[HSEsol] Ge7InSc16Se32 (P-43m): magnetic moment = 0.00 μ_B/atom
[r²SCAN+rVV10] Mg2N3V (Cmc21): magnetic moment = 0.00 μ_B/atom